Calculated properties

When a neutral vacant barium site in BaTiO3 (barium metatitanate) (Pm, #6) (relative to the pure elements, supercell of 30 atoms) is calculated with RPBE (remark: doubtful: it includes the strain energy of another functional's geometry), the formation energy is 8.50 eV.
We ran MACE-MPA-0 (machine-learned potential) on a neutral In-on-Ga antisite in InGa2AlP4 (P-4m2) (32-atom cell, from the pure elements) and found that its formation energy is 0.52 eV.
We ran PBEsol on a neutral vacant nickel site in B20 nickel monosilicide (P2_13, #198) (32-atom cell, Ni-rich growth conditions) and found that its formation energy is 1.20 eV.
We ran WC on a neutral vacant aluminum site in wurtzite aluminium arsenide (48-atom cell, As-rich growth conditions) (remark: doubtful: it includes the strain energy of another functional's geometry) and found that its formation energy is 3.00 eV.
When a neutral vacant arsenic site in Al2AsSb (R3m, #160) (relative to the pure elements, supercell of 28 atoms) is calculated with LDA (remark: doubtful: it includes the strain energy of another functional's geometry), the formation energy is 4.04 eV.
We ran LDA on a neutral vacant oxygen site (next to 4 Ge) in SnGeO2 (P4/nmm, #129) (relative to the pure elements, supercell of 32 atoms) and found that its formation energy is 4.35 eV.
When a neutral In-on-Sb antisite (site 1 of 2) in a sheet of ScInSb2Te6 (20-atom cell, from the pure elements) is calculated with PBE (remark: doubtful: it includes the strain energy of another functional's geometry), the formation energy is -0.37 eV.
We ran optB88-vdW on a neutral vacant zirconium site in rock salt zirconium(III) nitride (Fm-3m, #225) (54-atom cell, N-rich growth conditions) (remark: doubtful: it includes the strain energy of another functional's geometry) and found that its formation energy is -1.45 eV.
When a neutral vacant copper site in rubidium copper sulfide RbCu4S3 (P4/mmm, #123) (relative to the pure elements, supercell of 32 atoms) is calculated with PBE, the formation energy is 0.26 eV.
We ran PET-MAD-S 1.6 (machine-learned potential) on a neutral N interstitial in NbVC2 (R-3m) (28-atom cell, from the pure elements) and found that its formation energy is 2.79 eV.
When a neutral tellurium self-interstitial in Cd6S3Se2Te (Cm, #8) (relative to the pure elements, supercell of 36 atoms) is calculated with PBEsol, the formation energy is 1.90 eV.
When the neutral hydrogen interstitial in Y-Ru-Ni compound Y2Ru3Ni (R-3m, #166) (relative to the pure elements, supercell of 24 atoms) is calculated with PBE (remark: doubtful: it includes the strain energy of another functional's geometry), the formation energy is 0.33 eV.
When a neutral H interstitial in AgP2 (P21/c) (24-atom cell, from the pure elements) is calculated with PBE (remark: doubtful: it includes the strain energy of another functional's geometry), the formation energy is 1.44 eV.
We ran PBE on a neutral vacant nitrogen site (next to 2 Ti and 4 Zr) in zirconium titanium nitride ZrTiN2 (P4/mmm, #123) (relative to the pure elements, supercell of 32 atoms) (remark: doubtful: it includes the strain energy of another functional's geometry) and found that its formation energy is 3.10 eV.
We ran AM05 on neutral silicon on the germanium site (site 1 of 4) in SiGe (Pm, #6) (32-atom cell, Ge-rich growth conditions) (remark: doubtful: it includes the strain energy of another functional's geometry) and found that its formation energy is -0.01 eV.
When a neutral Si vacancy (site 1 of 8) in Pt3Ni5Si8 (Pm) (32-atom cell, from the pure elements) is calculated with r2SCAN (remark: doubtful: it includes the strain energy of another functional's geometry), the formation energy is 1.32 eV.
We ran PBE on a neutral vacant bromine site in cesium vanadium bromide CsVBr3 (P6_3/mmc, #194) (relative to the pure elements, supercell of 30 atoms) (remark: not the ground state; doubtful: it includes the strain energy of another functional's geometry) and found that its formation energy is 3.54 eV.
We ran PBE on a neutral N vacancy (site 8 of 8) in SnGe2Si3N8 (Pm) (28-atom cell, from the pure elements) and found that its formation energy is 5.07 eV.
When a neutral vacant germanium site (site 4 of 5) in Sn2Si3Ge5 (Cm, #8) (relative to the pure elements, supercell of 30 atoms) is calculated with PBE (remark: doubtful), the formation energy is 2.20 eV.
When the neutral lithium interstitial in YAlO3 (yttrium monoaluminate) (Imma, #74) (relative to the pure elements, supercell of 40 atoms) is calculated with r2SCAN, the formation energy is 4.15 eV.
We ran PBEsol on the neutral nitrogen interstitial in Pt-Sn compound Pt2Sn3 (P6_3/mmc, #194) (30-atom cell, Pt-rich growth conditions) and found that its formation energy is 2.55 eV.
We ran PET-MAD-S 1.6 (machine-learned potential) on a neutral Ag vacancy in SrAgAs (P63/mmc) (24-atom cell, from the pure elements) and found that its formation energy is 0.27 eV.
We ran LDA on a neutral vacant phosphorus site in Ga4PN3 (P-43m, #215) (relative to the pure elements, supercell of 64 atoms) and found that its formation energy is 1.56 eV.
We ran MACE-MPA-0 (machine-learned potential) on a neutral vacant germanium site in Ge3Si3N8 (P-6, #174) (relative to the pure elements, supercell of 42 atoms) and found that its formation energy is 8.92 eV.
We ran r2SCAN on a neutral vacant sulfur site (next to 3 In) in a sheet of indium gallium sulfide InGaS2 (relative to the pure elements, supercell of 36 atoms) and found that its formation energy is 2.09 eV.
We ran LDA on a neutral vacant tin site in niobium tin selenide NbSnSe4 (P-3m1, #164) (relative to the pure elements, supercell of 24 atoms) and found that its formation energy is 3.39 eV.
When a neutral vacant gallium site in spinel zinc gallium oxide (Fd-3m, #227) (relative to the pure elements, supercell of 28 atoms) is calculated with WC (remark: doubtful: it includes the strain energy of another functional's geometry), the formation energy is 9.30 eV.
When the neutral hydrogen interstitial in hafnium tantalum carbide HfTa3C4 (R-3m, #166) (biaxially strained by +3% in the (111) plane, supercell of 32 atoms, pure-element chemical potentials) is calculated with r2SCAN+SOC (remark: doubtful: it includes the strain energy of another functional's geometry), the formation energy is 1.41 eV.
When a neutral Si vacancy in willemite-II Si3N4 (I-43d) (28-atom cell, Si-rich) is calculated with PET-OMat-S (machine-learned potential), the formation energy is 10.09 eV.
When a neutral F interstitial in NaI (Fm-3m) (32-atom cell, Na-rich) is calculated with PBEsol, the formation energy is -1.23 eV.
When neutral tantalum on the magnesium site in magnesium tantalum niobium oxide MgTaNbO6 (P-42_1m, #113) (relative to the pure elements, supercell of 36 atoms) is calculated with PBEsol (remark: doubtful), the formation energy is 1.89 eV.
When a neutral vacant oxygen site (site 1 of 2) in magnesium zinc oxide Mg2ZnO3 (C2/m, #12) (relative to the pure elements, supercell of 36 atoms) is calculated with PBE, the formation energy is 5.34 eV.